When Ga_Ti substitutional defect in amorphous TiSi (sample mean, one value per site) is calculated with PBEsol on r2SCAN geometries (remark: not checked against measurements; a learned potential made the glass; some hops end in hardly any well; only 2 sites gave a value; sites were chosen for an easy hop of the host's atom), the energy barrier for hopping into an adjacent Ti vacancy is 0.10 eV.

We ran RPBE on r2SCAN geometries on Zn_Ti substitutional defect in amorphous Ti38B25N37 (sample mean, one value per site) (remark: not checked against measurements; a learned potential made the glass; only 2 sites gave a value; sites were chosen for an easy hop of the host's atom) and found that its energy barrier for hopping into an adjacent Ti vacancy is 0.10 eV and its vacancy-assisted diffusion activation energy measured from the Ti self-diffusion value (difference of migration barriers, less the binding to the vacancy) is -1.06 eV.